First-principles data

Q: What does DFT (r2SCAN) give for Mn₃CoAs₂ (#115)?
A: The electric field gradient (EFG) V_zz at cobalt nuclei is 7.84 ×10²¹ V/m², the Co-site field-gradient asymmetry parameter is 0.00, the unsigned quadrupole coupling constant (QCC) of Co is 79.6 MHz, the highest Co NQR frequency is 17.1 MHz, the electric field gradient (EFG) V_zz at arsenic nuclei is 3.32 ×10²¹ V/m² and the As-site field-gradient asymmetry parameter is 0.27.

Q: What does DFT (r2SCAN) give for Cs3TbF6 (Fm-3m)?
A: The electric field gradient (EFG) V_zz at terbium nuclei is 0.00 ×10²¹ V/m², the electric field gradient (EFG) V_zz at fluorine nuclei is -1.05 ×10²¹ V/m² and the F-site field-gradient asymmetry parameter is 0.00.

Task: estimate the r²SCAN+rVV10 result for C₄H₁₂CuN₁₀O₈ (#14).
Answer: electric field gradient (EFG) V_zz at copper nuclei -4.34 ×10²¹ V/m², Cu-site field-gradient asymmetry parameter 0.17, unsigned quadrupole coupling constant (QCC) of Cu 23.1 MHz and highest Cu NQR frequency 11.6 MHz

Q: What does r²SCAN+U give for FeTiO₃ (#63)?
A: The electric field gradient (EFG) V_zz at iron nuclei is 16.2 ×10²¹ V/m², the Fe-site field-gradient asymmetry parameter is 0.15, the electric field gradient (EFG) V_zz at titanium nuclei is -0.97 ×10²¹ V/m², the Ti-site field-gradient asymmetry parameter is 0.83, the unsigned quadrupole coupling constant (QCC) of Ti is 5.77 MHz and the highest Ti NQR frequency is 1.14 MHz.

Q: What does DFT (r2SCAN) give for Hf₄GaSb (#124)?
A: The electric field gradient (EFG) V_zz at hafnium nuclei is 9.03 ×10²¹ V/m², the Hf-site field-gradient asymmetry parameter is 0.07, the unsigned quadrupole coupling constant (QCC) of Hf is 736 MHz, the highest Hf NQR frequency is 158 MHz, the electric field gradient (EFG) V_zz at gallium nuclei is 7.36 ×10²¹ V/m² and the Ga-site field-gradient asymmetry parameter is 0.00.

Q: What does DFT (r2SCAN) give for Cs2LiCo(CN)6 (Fm-3m)?
A: The electric field gradient (EFG) V_zz at cesium nuclei is 0.00 ×10²¹ V/m², the electric field gradient (EFG) V_zz at lithium nuclei is 0.00 ×10²¹ V/m², the electric field gradient (EFG) V_zz at cobalt nuclei is 0.00 ×10²¹ V/m², the electric field gradient (EFG) V_zz at carbon nuclei is -5.37 ×10²¹ V/m², the C-site field-gradient asymmetry parameter is 0.00 and the electric field gradient (EFG) V_zz at nitrogen nuclei is -7.80 ×10²¹ V/m².

Q: What does r²SCAN+rVV10 give for Rb₂TlRhBr₆ (#225)?
A: The electric field gradient (EFG) V_zz at rubidium nuclei is 0.00 ×10²¹ V/m², the electric field gradient (EFG) V_zz at thallium nuclei is 0.00 ×10²¹ V/m², the electric field gradient (EFG) V_zz at rhodium nuclei is 0.00 ×10²¹ V/m², the electric field gradient (EFG) V_zz at bromine nuclei is 40.0 ×10²¹ V/m², the Br-site field-gradient asymmetry parameter is 0.00 and the unsigned quadrupole coupling constant (QCC) of Br is 298 MHz.

Task: estimate the DFT (r2SCAN) result for Ca₇Ni₄Si₁₃ (#83).
Answer: electric field gradient (EFG) V_zz at nickel nuclei -3.53 ×10²¹ V/m², Ni-site field-gradient asymmetry parameter 0.32, unsigned quadrupole coupling constant (QCC) of Ni 13.8 MHz and highest Ni NQR frequency 7.03 MHz